Within DFT-LDA, BeS2Sn in No. 8 is found to have a CBM effective mass of 0.48 m₀. Within DFT (PBE), Al4NbTi3 in No. 123 is found to have a density of states within about 0.2 eV of the Fermi energy of 0.699 states/eV per atom. MoRu5 in Cm was studied in DFT-LDA, where its a-axis lattice constant equals 9.708 Å, its cell length b equals 2.691 Å, its cell length c equals 6.328 Å, its D_calc equals 12.43 g/cm3, its average distance from each atom to its closest neighbor equals 2.620 Å and its conventional unit-cell parameter β equals 103.6 degrees. ordered Ga0.5Al1.5O3 in No. 148 (+3% axial strain in the [0001] direction) was studied in DFT (PBEsol), where its volume per atom equals 10 Å³ per atom.